DFT results

When an F atom (bonded to S, and to Hf of the surface) of intact adsorbed SF6 on hydroxylated monoclinic HfO2(-111), with 2.3 terminal OH and 2.3 bridging OH per nm² (coverage 0.76 per nm²) is calculated with HSE06 ΔSCF on r²SCAN+rVV10 geometries (remark: its lab check passed, but had no case like this; less sure, as electrons probably drifted into a level that the hole pulls down), the F 1s binding energy (referenced to the vacuum level of the adsorbate-free surface, calibrated to one measured line) is 693.87 eV.

We ran HSE06 ΔSCF on r²SCAN+rVV10 geometries on an F atom (bonded to Si, and to Ga of the surface) of intact adsorbed SiF4 on bare amorphous InGaZnO4 (coverage 0.86 per nm²) (remark: its lab check passed, but had no case like this; one small patch, and a learned potential made the glass) and found that its F 1s binding energy (referenced to the vacuum level of the adsorbate-free surface, calibrated to one measured line) is 691.50 eV.

We ran RPBE ΔSCF on r²SCAN+rVV10 geometries on an F atom (bonded to 3 Ru of the surface) of the adsorbed product of the step WF6 → WF5* + F* on adsorbate-free Ru(0001) (coverage 0.99 × 10¹⁴ cm⁻²) (remark: its lab check passed, but had no case like this; the product may have lower forms) and found that its binding energy of the F 1s photoemission line (zero at the Fermi level, calibrated using one measured line) is 683.15 eV.

We ran HSE06 ΔSCF on r²SCAN+rVV10 geometries on an F atom (bonded to Br; accepting 2 H bonds from O; one of 3 alike) of intact adsorbed BrF3 on hydroxylated α-Al2O3(0001), with 15.3 bridging OH per nm² (coverage 0.73 per nm²) (remark: its lab check passed, but had no case like this; less sure, as electrons probably drifted into a level that the hole pulls down) and found that its F 1s binding energy (referenced to the vacuum level of the adsorbate-free surface, calibrated to one measured line) is 689.14 eV.

When an F atom (in FS; bonded to S) of reacted SF4 (split into FS (on Si) and 3 × F (on Si)) on bare Si(100), with buckled dimers (p(2×2)) (coverage 0.85 per nm²) is calculated with HSE06 ΔSCF on r²SCAN+rVV10 geometries (remark: its lab check passed, but had no case like this; other products may be lower; less sure, as electrons probably drifted into a level that the hole pulls down), the F 1s binding energy (referenced to the vacuum level of the adsorbate-free surface, calibrated to one measured line) is 689.87 eV.

We ran r²SCAN ΔSCF on r²SCAN+rVV10 geometries on an F atom (bonded to Al; accepting 2 H bonds from O) of intact adsorbed AlMe2F on α-cristobalite SiO2(101) with 4.9 single silanols per nm² (coverage 0.61 per nm²) (remark: its lab check passed, but had no case like this) and found that its F 1s binding energy (referenced to the vacuum level of the adsorbate-free surface, calibrated to one measured line) is 691.17 eV.

We ran r²SCAN ΔSCF on r²SCAN+rVV10 geometries on an F atom (bonded to Si of the surface; the lower in binding energy of 2 such) of reacted F2 (split into 2 × F (on Si)) on amorphous Si₃N₄ with NH₂ and NH surface densities of 4.3 and 4.3 nm⁻², respectively (coverage 0.86 × 10¹⁴ cm⁻²) (remark: its lab check passed, but had no case like this; one small patch, and a learned potential made the glass; the surface is metastable, as it has a lower form; other products may be lower) and found that its F 1s binding energy (referenced to the vacuum level of the adsorbate-free surface, calibrated to one measured line) is 689.62 eV.

We ran r²SCAN ΔSCF on r²SCAN+rVV10 geometries on an F atom (bonded to C; F-C 1.38 Å; one of 3 alike) of intact adsorbed hexafluoroacetylacetone (enol) on bare Mo(110) (coverage 0.89 per nm²) (remark: its lab check passed, but had no case like this) and found that its binding energy of the F 1s photoemission line (zero at the Fermi level, calibrated using one measured line) is 687.59 eV.